Calculated properties

Within DFT (r2SCAN), Ca2Ir4CuGe3 (P-4m2) is found to have a volume per atom of 18 Å3/atom.
Within DFT (r2SCAN), AgCdRhF6 (P4_2nm) is found to have a volume per atom of 15 Å3/atom.